Computed values

InAlGaN3 (Cc) by PBEsol → effective mass of electrons 0.18 m_e
NaCrSe2 (R-3m) by PBE0 → theoretical largest E_g near the Fermi energy 2.177 eV, theoretical E_LUMO − E_HOMO 2.177 eV, largest atomic spin magnetic moment 3.137 μB [experimental value: ordered moment 2.3 μB (for Cr, neutron diffraction)]
MgAu2Al (P63/mmc), Ga substituting for Al, 1 in 8 by PET-OMAD-S (machine-learned potential) → substitution energy 0.31 eV
Ga5AlSb6 (P2), neutral Sb-on-Ga antisite (site 1 of 3), 24-atom cell, from the pure elements by LAK (remark: doubtful: it includes the strain energy of another functional's geometry) → formation energy E_f 2.51 eV
zinc-blende Si0.5Ge0.5 (#216), (110) slab, 7.9 Å thick hydrogen-passivated film by WC (remark: doubtful: it includes the strain energy of another functional's geometry) → surface energy referenced to the bulk and molecular H2 0.250 J/m^2
rhombohedral ZrSeTe (#160), 2D sheet, 1-layer by PBE+D3(BJ) (remark: doubtful) → E_vac − E_CBM 5.14 eV
SrCaZn4P4 (C2/m), (010) surface, 4.0 Å film by r2SCAN → E_vac − E_CBM 2.48 eV
B2 CoFe (Pm-3m), (110) surface, 12.1 Å film by LDA → E_vac − E_F 5.14 eV